Computed values

- intermetallic Ag<sub>2</sub>Sn<sub>3</sub> (P-3m1, No. 164), uniaxial strain ∥ [11-20]: -2%: PET-OMat-S (machine-learned potential) (remark: doubtful: it relaxed to a cell whose proportions differ from the given one's by over 8%) energy relative to the unstrained structure 0.076 meV per atom, uniaxial tensile stress (negative in compression) -0.011 GPa
- ordered Ge<sub>0.625</sub>Si<sub>0.375</sub> (Cm, No. 8), uniaxial strain ∥ [100]: +4.5%: PET-MAD-S 1.6 (machine-learned potential) energy relative to the unstrained structure 16.80 meV per atom, uniaxial tensile stress (negative in compression) 5.566 GPa